DFT results

zirconium monogermanide (space group Cmcm); r²SCAN; heat of formation: -0.9 eV atom⁻¹
Ru2CaO6 (space group P-31m); r²SCAN; heat of formation: -1.6 eV atom⁻¹
Ga3NP2 (space group Imm2); LDA (remark: doubtful: it includes the strain energy of another functional's geometry); heat of formation: -0.4 eV atom⁻¹
NbRb2I6 (space group Fm-3m); r²SCAN; heat of formation: -1.2 eV atom⁻¹
Ru3NbTa2 (space group P4/mmm); GGA-PBEsol; heat of formation: -0.3 eV atom⁻¹
Sn2Pd3Ca2 (space group R3m); SevenNet-0 (machine-learned potential); heat of formation: -0.7 eV atom⁻¹
magnesium zirconium trioxide (space group R-3); HSE; heat of formation: -3.2 eV atom⁻¹
Zn5MgCd2Te8 (space group Cm); SCAN (remark: doubtful: it includes the strain energy of another functional's geometry); heat of formation: -0.5 eV atom⁻¹
GaY6As2 (space group P-62m); GGA-PBEsol; heat of formation: -0.8 eV atom⁻¹
Mo2W3S6Se4 (space group Cm); r2SCAN+D3(BJ); heat of formation: -0.9 eV atom⁻¹
SrNaAs (space group F-43m); r²SCAN; heat of formation: -1.0 eV atom⁻¹
CoZrHfAs (space group P2_1/m); rev-vdW-DF2 (remark: doubtful: it includes the strain energy of another functional's geometry); heat of formation: -0.8 eV atom⁻¹